DFT results

At the rev-vdW-DF2//r2SCAN+rVV10 level, the etch step (*O)3Si(SH) + HF(g) → (*O)2SiF(SH) + *OH (HF breaking the Si-O back bond) on α-cristobalite SiO2(101) slab terminated by 4.9 single Si–OH groups per nm² of surface (computational cell spanning 1.63 nm² in the surface plane) (remark: r2SCAN+rVV10 missed its lab check on barriers) shows an activation barrier (from the adsorbed state) of 1.27 eV, a transition-state energy (relative to the separated reactants) of 0.77 eV, a reverse barrier of 0.13 eV and an overall barrier (largest rise from any state to a later one) of 1.30 eV.